Computed values

## C14H17Cl3CuN2O2 (No. 2)
r2SCAN+rVV10 results
nearest neighbours (H–C): 1.08 Å
nearest neighbours (C–O): 1.29 Å
nearest neighbours (N–C): 1.29 Å
nearest neighbours (C–C): 1.38 Å
nearest neighbours (C–Cl): 1.77 Å
nearest neighbours (N–Cu): 1.90 Å

## TiHf2Mg3N6 (No. 12)
r2SCAN results
nearest neighbours (Ti–N): 2.11 Å
nearest neighbours (Hf–N): 2.16 Å
nearest neighbours (Mg–N): 2.19 Å

## Sr2AuScO6 (Fm-3m)
r2SCAN results
nearest neighbours (Au–O): 1.97 Å
nearest neighbours (Sc–O): 2.05 Å
nearest neighbours (Sr–O): 2.84 Å

## UCrLaO6 (No. 163)
r2SCAN+U results
nearest neighbours (Cr–O): 2.00 Å
nearest neighbours (U–O): 2.08 Å
nearest neighbours (La–O): 2.45 Å

## Cu2AgRbBr4 (No. 23)
r2SCAN+rVV10 results
nearest neighbours (Cu–Br): 2.27 Å
nearest neighbours (Ag–Br): 2.71 Å
nearest neighbours (Rb–Br): 3.43 Å

## Y3Sb2S (Immm)
r2SCAN+rVV10 results
nearest neighbours (Y–S): 2.87 Å
nearest neighbours (Y–Sb): 3.01 Å

## CoAc3O6 (No. 36)
r2SCAN+U results
nearest neighbours (Co–O): 1.83 Å
nearest neighbours (Ac–O): 2.42 Å

## OsGd2B6 (No. 55)
r2SCAN results
nearest neighbours (B–B): 1.73 Å
nearest neighbours (Os–B): 2.35 Å
nearest neighbours (Gd–B): 2.63 Å

## RbKCa2As2 (P4mm)
r2SCAN+rVV10 results
nearest neighbours (Ca–As): 2.94 Å
nearest neighbours (K–As): 3.37 Å
nearest neighbours (Rb–As): 3.40 Å

## C4H16In2N2Sb2Se7 (No. 15)
r2SCAN+rVV10 results
nearest neighbours (N–H): 1.03 Å
nearest neighbours (H–C): 1.09 Å
nearest neighbours (H–Se): 2.46 Å
nearest neighbours (In–Se): 2.59 Å
nearest neighbours (Sb–Se): 2.59 Å

## ScPt2Zn (P4/mmm)
r2SCAN results
nearest neighbours (Pt–Zn): 2.72 Å
nearest neighbours (Sc–Pt): 2.79 Å

## PtTi5Sb3 (No. 193)
r2SCAN results
nearest neighbours (Ti–Pt): 2.64 Å
nearest neighbours (Ti–Ti): 2.75 Å
nearest neighbours (Ti–Sb): 2.83 Å

## NaVAsO7C (No. 4)
r2SCAN+U results
nearest neighbours (C–O): 1.22 Å
nearest neighbours (As–O): 1.67 Å
nearest neighbours (V–O): 1.78 Å
nearest neighbours (Na–O): 2.29 Å

## Fe9Nb2Y (No. 166)
r2SCAN results
nearest neighbours (Fe–Fe): 2.40 Å
nearest neighbours (Nb–Fe): 2.84 Å
nearest neighbours (Y–Fe): 2.86 Å

## SnNpCsSe3 (No. 11)
r2SCAN+rVV10 results
nearest neighbours (Sn–Se): 2.63 Å
nearest neighbours (Np–Se): 2.90 Å
nearest neighbours (Cs–Se): 3.59 Å

## Rh3Sc2Si5 (No. 72)
r2SCAN results
nearest neighbours (Rh–Si): 2.27 Å
nearest neighbours (Sc–Si): 2.90 Å